Calculated properties

Q: What does r2SCAN+rVV10 give for a surface Ru atom (bonded to 6 Al and 4 Ru, and to S of the adsorbate; 0.1 Å above the adsorbate-free surface's top heavy atom; one of 2 alike) beside intact adsorbed SO2 on pristine RuAl(110) (coverage 1.00 per nm²)?
A: The shortest bond length Ru-Al is 2.53 Å, the longest bond length Ru-Al is 2.75 Å, the shortest bond length Ru-Ru is 2.90 Å, the longest bond length Ru-Ru is 3.02 Å and the bond length Ru-S (to the adsorbate) is 2.24 Å.